HSE06 hybrid DFT run on Mn2P [P63/mmc] (remark: without LO-TO splitting) finished: highest Γ-point phonon frequency = 515 cm⁻¹
vdW-DF2 run on Sb2SSeTe [C2/m] (remark: without LO-TO splitting) finished: highest Γ-point phonon frequency = 187 cm⁻¹
MACE-MPA-0 (machine-learned potential) run on PdNb [P2/m] (remark: without LO-TO splitting) finished: highest Γ-point phonon frequency = 193 cm⁻¹
PET-OMat-S (machine-learned potential) run on Al4Co3Ag [P4/mmm] (remark: without LO-TO splitting) finished: highest Γ-point phonon frequency = 377 cm⁻¹
rev-vdW-DF2 run on In3Se2S [P3m1] (remark: without LO-TO splitting) finished: highest Γ-point phonon frequency = 263 cm⁻¹
SevenNet-0 (machine-learned potential) run on SnTi2Sr2O8 [C2/m] (remark: without LO-TO splitting) finished: highest Γ-point phonon frequency = 639 cm⁻¹
MACE-MPA-0 (machine-learned potential) run on Al6CrMn [P4/mmm] (remark: without LO-TO splitting) finished: highest Γ-point phonon frequency = 324 cm⁻¹
HSE06 hybrid DFT run on In3Co2Y3 [P-62m] (remark: without LO-TO splitting) finished: highest Γ-point phonon frequency = 178 cm⁻¹